HSE06 predicts that the vacancy–O complex (V_Si–O_i) in 4H-SiC (in its lowest form at each charge) (remark: not checked against measurements) has a relaxation volume for q = -1, EF at the VBM of 1.3 Å3, a relaxation volume ΔV_rel of the -1 charge state, Fermi energy at the conduction band edge of 0.9 Å3, a dΔE_f/dε for (001) in-plane biaxial strain (positive in tension), q = -1, εF = 0 at the VBM of 113 meV/%, a strain derivative of the defect formation energy for uniaxial stress along [100] (tensile strain positive), charge state -1, EF at the VBM, minimum over defect orientations of -19 meV/% and a formation energy change per unit tensile strain under [100] uniaxial stress, highest value over orientations, q = -1, EF at the valence band maximum of 172 meV/%. transition-state theory on r²SCAN+rVV10 predicts that the reaction MoO2Br2 → MoO2* + Br* + Br* (in which further bonds part too) on bare (001) face of TiSi2 in the C54 structure (Strukturbericht notation) (1.57 nm² cell, gas at 10 Pa) (remark: this method missed its lab check on sticking probabilities; a lower path may exist; includes a rearrangement of the surface; its electronic state is in doubt; other bonds change too; the slab has a lower form) has an Arrhenius activation energy of the reaction from the adsorbed state at 250 °C of 0.06 eV, a log10 A (s⁻¹), reaction from the adsorbed state, 250 °C of 13.3 and a log k (base 10, k in s⁻¹) for the surface reaction from the adsorbed state at 250 °C of 12.8. rev-vdW-DF2 predicts that NH2 surface species on a CoSi2(111) slab with silicon termination has a nearest surface Si distance from adsorbate N of 1.79 Å, a nearest surface Co distance from adsorbate N of 2.08 Å and a N–H bond length in the adsorbate of 1.02 Å. PBEsol gives Y-vacancy-assisted migration of Y-site Si in C-type Y2O3 (path: the lowest for long-range travel, charge -2) (remark: not checked against measurements) a migration energy barrier of 2.50 eV. HSE06 + Boltzmann transport with a constant mean free path gives hexagonal Zr5Ge3 in P6_3/mcm (r2SCAN structure) (remark: the same calculation in r2SCAN missed its lab check) a nH(295 K) from the magnitude of the mean Hall coefficient of 1.30 ×10²² cm⁻³ and a Hall mobility at 295 K normalized to a 1 nm mean free path of 1.79 cm² V⁻¹ s⁻¹. Experimentally, CdAg (Pm-3m) has a = 3.332 Å (β, CsCl type). PBEsol predicts that cubic CdAg in Pm-3m (remark: the lattice has imaginary phonons at 295 K in one or more functionals) has an a-axis lattice constant of 3.3086 Å. LDA on r²SCAN+rVV10 geometries gives a free-standing (101) slab of polar orthorhombic (Pca21) ZrO2 with 8 cation layers (polar axis c, with 3 HF taken up on each face per 37 Å² cell) (remark: not checked against measurements; it may have no barrier to the lower form; sensitive to the arrangement of H; only metastable) a vacuum level (VL) offset of the +P face with respect to the −P face of -2.04 eV. r²SCAN+rVV10 gives gallium and tantalum co-doped tetragonal-phase ZrO2 (P42/nmc), at 3.12% and 3.12% of cation sites, respectively (stress-free, one quasi-random Zr30GaTaO64 cell) a mean net Bader charge of Ga of 1.99 e, a mean net Bader charge of Zr of 2.70 e, a mean net Bader charge of Ta of 3.02 e and a mean net Bader charge of O of -1.34 e. rev-vdW-DF2 predicts that the reaction CH3CHCH2* → CH3CHCH* + H* on Mo(111) has a dTS(C-H), breaking bond of 1.66 Å, a magnitude of the imaginary frequency at the transition state in the rigid-slab approximation of 1063 1/cm, a net atomic Bader charges summed over the adsorbate in the transition state of -0.92 e and a zero-point energy contribution to the forward activation barrier of -0.16 eV. LAK on r²SCAN geometries predicts that an In atom (neighbours O at 2.12, 2.15, 2.24 and 2.44 Å; nearest metal Ga at 2.96 Å; 2.63 Å from the defect) with the most spin in its sphere at an O vacancy holding one H (charge 0; as H on metal; the missing O was bonded to 1 Ga and 2 Zn; nearest metals Ga at 1.7 Å, Zn at 2.1 Å, In at 2.6 Å, Zn at 3.0 Å and Zn at 3.4 Å) in a-InGaZnO4 (remark: a learned potential made the glass; this form is never the stable one in HSE06) has a s-like net spin within the atom's PAW radius of 0.246 electrons, a p component of the local spin magnetization in the PAW sphere of 0.076 electrons and a d-orbital spin population in the atom's PAW sphere of -0.009 electrons. PBEsol gives rutile TiO2 ((110) film strained 50% of the way to the lattice of IrO2, space group Cmm2, the ideal rutile cell's axes a ≤ b) (remark: not checked against measurements; the cell is polar, so this may be a frozen ferroelectric's response; undoped rutile TiO2 comes out much too soft) a polarization P from ionic displacements and formal charges of 29.2 μC cm⁻². HSE06 gives the C–vacancy complex (C_O–V_O) in orthorhombic HfO2 in Pca2_1 (charge -1, spin 1/2, on the O site with 3 Hf at a mean 2.10 Å and the O site with 4 Hf at a mean 2.18 Å, about C1 symmetry, nucleus: Hf with 6 O at 2.09 to 2.29 Å and 1 C at 2.13 Å, 6.33 Å from the atom with the most spin) (remark: hardly checked against measurements for such a metal; this charge is never the stable one; the electron may be partly the host's own; the orbital term is left out, and may be large; the isotropic part lacks core polarization) an isotropic hyperfine coupling constant of ¹⁷⁷Hf of 44.9 MHz and an axial part (A∥ − A_iso)/2 of the ¹⁷⁷Hf hyperfine tensor of 1.52 MHz. r²SCAN on r²SCAN+rVV10 geometries gives the reaction Si-O + H2O → Si-OH + H-O of one molecule with one Si-O bond in amorphous CaMgSi2O6 (at one 1.59 Å bond picked as typical, with the attacked Si bonded to 4 O, and the leaving O to 1 Si and 2 Ca at angles of 129° and 130° to the bond) (remark: not checked against measurements; a learned potential made the glass; other bonds change too; the search is unsure in glasses with a metal) an energy of the unreacted molecule adjacent to the bond vs. the isolated molecule and guest-free glass of -0.73 eV. r²SCAN-D4//ωB97X-D3(BJ) gives the gas-phase reaction HfCpCl3 + Si(NH2)4 → Hf(NH2)Cl3 + Si(NH2)3(cyclo[CHCHCHCHCH]) (second reactant: a molecular model of an amino group; surface modeled: silicon nitride) (remark: not checked against measurements) a ΔrH(298 K) of 134.0 kJ/mol. harmonic transition-state theory on r²SCAN+rVV10//rev-vdW-DF2 gives the loss of one H atom from adsorbed C2H5 to the Ru(10-15) surface, leaving C2H4* and H* (remark: the same calculation in rev-vdW-DF2 missed its lab check on barriers) a log₁₀ of the forward rate constant kf (s⁻¹) at 200 °C of 12.9, a log₁₀ of the forward rate constant kf (s⁻¹) at 300 °C of 12.9, a log₁₀ of the forward rate constant kf (s⁻¹) at 400 °C of 13.0 and a log10 of the reverse rate coefficient in s⁻¹ per surface site at 300 °C, for unit coverages of the reacting species of 7.1. scalar-relativistic r²SCAN gives a two-atom system of uncharged Lu and Hf in free space (lowest electronic state found, spin-unrestricted) a 2M_S at R = 1.1 Å of 1, a 2M_S at R = 1.2 Å of 3, a 2M_S at R = 1.3 Å of 3, a 2M_S at R = 1.4 Å of 3, a 2M_S at R = 1.5 Å of 3 and a 2M_S at R = 1.6 Å of 3.